First-principles data

At the PBEsol level, CoRuNi₂Ge₄ (Pm, no. 6) shows a formation energy of -0.33 eV per atom.
At the PBE level, Sn3SiO8 (P3m1) (remark: doubtful) shows a formation energy of -1.54 eV per atom.
According to SevenNet-0 (machine-learned potential), TiO₂ (P3₂21, no. 154) has a formation energy of -3.05 eV per atom. Experiment gives TiO2 (tetragonal (γ)) a formation enthalpy of -944 kJ/mol (298 K).
At the PET-OMat-S (machine-learned potential) level, HfWC (P3m1) shows a formation energy of -0.45 eV per atom.
According to LDA, PbCd₂SeTe₂ (Imm2, no. 44) has a formation energy of -0.25 eV per atom.
According to r2SCAN, Cd₃ZnTe₄ (Pm, no. 6) has a formation energy of -0.55 eV per atom.
At the PET-OMat-S+D3(BJ) (machine-learned potential) level, Al₂AsSb (P3m1, no. 156) shows a formation energy of -0.19 eV per atom.
At the PET-OMat-S (machine-learned potential) level, BeZn₃Hg₃S₇ (R3m, no. 160) shows a formation energy of -0.48 eV per atom.
According to r2SCAN, Pb₂ZrTiO₆ (Fm-3m, no. 225) has a formation energy of -2.64 eV per atom.
At the rev-vdW-DF2 level, SnC (P-6m2, no. 187) shows a formation energy of 1.55 eV per atom.
According to PBEsol, cubic WO₃ (remark: doubtful: it includes the strain energy of another functional's geometry) has a formation energy of -2.16 eV per atom. Experimentally, WO3 (Pm-3m) has a formation enthalpy of -843 kJ/mol (ReO3 type).
At the MACE-MPA-0 (machine-learned potential) level, InGaScSb3 (I4mm) shows a formation energy of -0.26 eV per atom.
According to PBE, Hf₃ZrC₃O (Pmmm, no. 47) has a formation energy of -1.44 eV per atom.
According to TPSS, TaSi2CGe2 (P3m1) (remark: doubtful: it includes the strain energy of another functional's geometry) has a formation energy of 0.32 eV per atom.
According to PET-MAD-S 1.6 (machine-learned potential), HfN (P63/mmc) (started as P63/mmc) has a formation energy of -1.90 eV per atom. Experiment gives HfN (B1, Fm-3m) a formation enthalpy of -88.2 kcal/mol (298 K).
According to PBE, Tm₂FeGe₃ (Pnma, no. 62) has a formation energy of -0.60 eV per atom.
At the PBEsol level, CuGaSiO₄ (Cc, no. 9) (remark: doubtful: it includes the strain energy of another functional's geometry) shows a formation energy of -1.84 eV per atom.
According to PBE+U, Ba₂MnSO₆ (Fm-3m, no. 225) has a formation energy of -2.26 eV per atom.
According to MACE-MPA-0+D3(BJ) (machine-learned potential), Ga₅As₄Sb (R3m, no. 160) has a formation energy of -0.26 eV per atom.
According to MACE-MPA-0 (machine-learned potential), Sn₂GePb₂ (R3m, no. 160) has a formation energy of 0.17 eV per atom.
According to PBE+D3(BJ), CuPt-ordered In2AsSb (R3m) has a formation energy of -0.08 eV per atom.
According to PBE, LiCo₃C (Pm-3m, no. 221) has a formation energy of 0.06 eV per atom.
At the MACE-MPA-0+D3(BJ) (machine-learned potential) level, LiPO2H2 (C2/m) (remark: doubtful: it relaxed to a cell whose proportions differ from the given one's by over 8%) shows a formation energy of -1.53 eV per atom.
At the MACE-MPA-0 (machine-learned potential) level, AlSc₃O₆ (R3, no. 146) shows a formation energy of -3.51 eV per atom.
At the r2SCAN level, ZrGeO₄ (I-4m2, no. 119) shows a formation energy of -2.68 eV per atom.
According to MACE-MPA-0 (machine-learned potential), ZrSiO₄ (P4/mmm, no. 123) has a formation energy of -2.46 eV per atom. When ZrSiO4 (zircon, I41/amd) is measured, the formation enthalpy is -2034.2 kJ/mol (298.15 K).
According to AM05, Ta₂NbCN₂ (Ima2, no. 46) (remark: doubtful: it includes the strain energy of another functional's geometry) has a formation energy of -0.95 eV per atom.
According to PBE, TaMoIr3Co3 (Amm2) (remark: doubtful: it includes the strain energy of another functional's geometry) has a formation energy of -0.29 eV per atom.
According to MACE-MPA-0 (machine-learned potential), HfZr2TiN4 (P4mm) has a formation energy of -1.74 eV per atom.
At the optB88-vdW level, InGa₃Te₄ (P3m1, no. 156) (remark: doubtful: it includes the strain energy of another functional's geometry) shows a formation energy of -0.34 eV per atom.
At the MACE-MPA-0 (machine-learned potential) level, Bi₂O₂Te (R3m, no. 160) (remark: doubtful: it includes the strain energy of another functional's geometry) shows a formation energy of -0.77 eV per atom.
According to PBE+U, Bi₂Cr₂Fe₂O₉ (P2₁/c, no. 14) has a formation energy of -1.91 eV per atom.